Q: What does GW (G0W0 from PBE) give for NaCl-type cesium fluoride?
A: The theoretical smallest direct gap is 8.568 eV.

Q: What does GW (G0W0 from PBE) give for CdS2Zn in P-4m2?
A: The theoretical smallest direct gap is 2.522 eV.